DFT results

monoclinic hafnium nitride Hf$_3$N$_4$ in C2/m, #12 / r2SCAN meta-GGA (remark: without LO-TO splitting) / highest zone-center phonon frequency: 779 cm⁻¹
rhombohedral scandium vanadium nitride ScVN$_2$ in R$\bar{3}$m, #166 / r2SCAN meta-GGA (remark: without LO-TO splitting) / highest zone-center phonon frequency: 660 cm⁻¹
tetragonal thallium aluminum sulfide TlAlS$_2$ in I$\bar{4}$m2, #119 / r2SCAN meta-GGA (remark: without LO-TO splitting) / highest zone-center phonon frequency: 466 cm⁻¹
Ti2MoPt in Fm-3m / SevenNet-l3i5 (machine-learned potential) (remark: without LO-TO splitting) / highest zone-center phonon frequency: 213 cm⁻¹